Calculated properties

Q: What does HSE06 ΔSCF on r²SCAN+rVV10 geometries give for a C atom (bonded to H, O and 2 C) of intact adsorbed iPrOH on aminated monoclinic HfO2(001) slab with 3.8 NH2 and 3.8 OH per nm², both in bridge sites (coverage 0.95 per nm²) (remark: not checked against measurements; the surface is metastable, as it has a lower form)?
A: The C 1s binding energy shift with respect to C bonded to H, O and 2 C in the free isopropanol molecule is -0.47 eV.

Q: What does HSE06 ΔSCF on r²SCAN+rVV10 geometries give for a C atom (bonded to 3 H and N; one of 6 alike) of intact adsorbed SiH(NMe2)3 on dried amorphous SiO2, with strained, exposed Si and 1.4 free OH per nm² (coverage 0.69 per nm²) (remark: not checked against measurements; one small patch, and a learned potential made the glass; the surface is metastable, as it has a lower form; at best metastable, as a reacted form is lower)?
A: The C 1s BE shift relative to C coordinated to 3 H and one N in tris(dimethylamino)silane (TDMAS) vapor is 0.94 eV.

Q: What does HSE06 ΔSCF on r²SCAN+rVV10 geometries give for a C atom (in C6H23HfN6Ti; bonded to 3 H and N; one of 6 alike) of the adsorbed product of the step Hf-N-H* + Ti(NMe2)4 → Hf-N-Ti(NMe2)3* + HNMe2 (earlier: HfCl4 binds at N-H and loses Cl as HCl, then NH3 replaces the grafted group's Cl with NH2, releasing HCl (three times)) on β-Si3N4(0001) slab terminated by 6.0 NH2 and 6.0 NH per square nanometer of surface (coverage 0.67 per nm²) (remark: not checked against measurements; the product may have lower forms)?
A: The C 1s binding energy shift with respect to C bonded to 3 H and N in gaseous tetrakis(dimethylamido)titanium, average of 8 such atoms is -1.86 eV.